At the LAK ΔSCF on r2SCAN geometries level, a Ga atom (with a share of the trapped electrons; neighbours O at 1.90, 1.91 and 1.95 Å; nearest metal In at 2.73 Å; 2.55 Å from the defect) at an O vacancy holding one H (charge -1; as H on metal; the missing O was bonded to 3 Ga; nearest metals Ga at 1.9 Å, Ga at 2.4 Å, Ga at 2.5 Å, Ga at 2.7 Å and Zn at 3.4 Å) in a-InGaZnO4 obtained at a quenching rate of 3 K ps⁻¹ (remark: not checked against measurements; a learned potential made the glass; it may ionize in a larger cell; metals trap two of the electrons, and in HSE06 such forms are almost never as stable as charge +1; without the cell's charged background, about 0.2 eV higher per unit of positive charge) shows a gallium 2p core-level binding energy minus its mean value in the film without defects of -0.80 eV.